Computed values

1. NbCu3S3Se (space group R3m): r²SCAN a 7.885 angstrom, c-axis lattice parameter 9.411 angstrom
2. ordered In0.375Ga0.625As (space group Fmm2): r²SCAN computed maximum bandgap in the neighbourhood of the Fermi energy 0.470 eV, computed ε(lowest unoccupied) − ε(highest occupied) 0.470 eV